formula, symmetry, case, theory, remark, result
Hf3SnN2, P63/mmc, "neutral V_Sn defect, cell size N_atoms = 36", r2SCAN+SOC, -, "near-Fermi-level density of states (DOS, window half-width ≈ 0.4 eV) 0.340 states/eV per atom"
Zr2TeSe3, Cm, -, HSE06, -, "near-Fermi-level density of states (DOS, window half-width ≈ 0.4 eV) 0.237 states/eV per atom; alloy formation enthalpy from the C2/m parent compounds ZrTe2 and ZrSe2 53.32 meV/atom"
Nb3WCN3, P3m1, "B_N defect (site 1 of 3), 1 out of 12", r2SCAN, -, "near-Fermi-level density of states (DOS, window half-width ≈ 0.4 eV) 0.235 states/eV per atom"
A15 Nb3Al, Pm-3n, "Re substituting for Nb, 1 in 24", PBEsol, -, "near-Fermi-level density of states (DOS, window half-width ≈ 0.4 eV) 1.190 states/eV per atom"
TiCuAl2, P1, "neutral Cu-on-Al antisite (next to 9 Al and 3 Cu), 36-atom cell", HSE12s, -, "near-Fermi-level density of states (DOS, window half-width ≈ 0.4 eV) 0.539 states/eV per atom"
ScZnGaAl, Pmmm, "neutral C_i defect, cell size N_atoms = 32", LDA, -, "near-Fermi-level density of states (DOS, window half-width ≈ 0.4 eV) 0.318 states/eV per atom"
PtNi3GeSi3, R3, "Pd_Pt defect, 1 out of 4", AM05, -, "near-Fermi-level density of states (DOS, window half-width ≈ 0.4 eV) 0.403 states/eV per atom"
Mg3Co4Si4, I-43m, "Zn_Mg defect, 1 out of 12", optB88-vdW, -, "near-Fermi-level density of states (DOS, window half-width ≈ 0.4 eV) 0.409 states/eV per atom"
YGa3, Pm-3m, "La substituting for Y, 1 in 8", PBEsol, doubtful, "near-Fermi-level density of states (DOS, window half-width ≈ 0.4 eV) 0.360 states/eV per atom"
Ca8Sb5P, I-4, -, TASK, -, "near-Fermi-level density of states (DOS, window half-width ≈ 0.4 eV) 0.524 states/eV per atom"
Hf3Si2, P4/mbm, "Cd_Hf defect (6-fold site), 1 out of 18", r2SCAN+SOC, -, "near-Fermi-level density of states (DOS, window half-width ≈ 0.4 eV) 0.538 states/eV per atom"
Nb2MoSe2Te4, P3m1, "P_Se defect (site 1 of 2), 1 out of 8", LDA, "doubtful: the cells may differ in a second way, such as a distortion that only some of them made, so their differences needn't come from the stated change", "near-Fermi-level density of states (DOS, window half-width ≈ 0.4 eV) 0.670 states/eV per atom"